{"formula": "MnNi3S4", "sg": "P-43m", "xc": "PET-OMat-S (machine-learned potential)", "polycrystalline longitudinal sound velocity [km/s]": 4.239, "aggregate shear-wave velocity V_S [km/s]": 2.232, "Θ_D (elastic) [K]": 288.0}
{"formula": "Al2S2Se", "sg": "I41md", "xc": "PBEsol", "C33 [GPa]": 49.71, "C44 [GPa]": 21.25, "Poisson's ratio (Voigt–Reuss–Hill average)": 0.225, "polycrystalline longitudinal sound velocity [km/s]": 4.494, "aggregate shear-wave velocity V_S [km/s]": 2.677, "Θ_D (elastic) [K]": 306.1}
{"formula": "MgZn3Se3Te", "sg": "Pmm2", "xc": "TPSS", "average volume per atom [Å³ per atom]": 25.3}
{"formula": "LaCdSi", "sg": "P63/mmc", "xc": "HSE06", "average volume per atom [Å³ per atom]": 25.0}
{"formula": "Sr2InO3F", "sg": "P4/nmm", "case": "same cell size and shape as Ba2InO3F", "xc": "HSE06", "calculated smallest valence-to-conduction band gap at the same k-point [eV]": 4.027}
{"formula": "V3GaO8", "sg": "Cm", "xc": "PBEsol+SOC", "max. atomic spin moment m_s [μB]": 0.899, "magnitude of the largest atomic orbital magnetic moment [μB]": 0.018}
{"formula": "MgCd3Se3Te", "sg": "P3m1", "xc": "evGW0@r2SCAN", "calculated band gap [eV]": 1.43}
{"formula": "La2TaNbS8", "sg": "C2", "xc": "PET-MAD-S 1.6 (machine-learned potential)", "average volume per atom [Å³ per atom]": 23.6}